Crystal & Symmetry & System & Theory & Remark & Result \\
\hline
intermetallic Sr₂MgAg₃Bi₄ & P-4m2 & neutral Mgᵢ, 30-atom supercell & r2SCAN+SOC & - & near-Fermi-level density of states (DOS, window half-width ≈ 0.4 eV) 0.301 states/eV per atom \\
Sn2GeSi3N8 & R3m & neutral Si vacancy, 28-atom cell & GGA-PBEsol & doubtful: the moment doesn't fit the electron count, so bands are partly filled on this k-mesh & net spin magnetisation per cell 2.345 μB; maximum site-projected spin moment 0.379 μB \\